Calculated properties

At the r2SCAN level, the lithium nickel silicide Li2Ni5Si (space group Pbam) shows a bulk modulus B of 155 GPa.
According to r2SCAN, the cesium copper selenide CsCuSe2 (space group Pmmm) has a bulk modulus B of 29 GPa.
According to r2SCAN, intermetallic Ta5W2 (space group R-3m) has a bulk modulus B of 230 GPa.
According to r2SCAN+rVV10, ZrAsS (space group Immm) has a bulk modulus B of 111 GPa.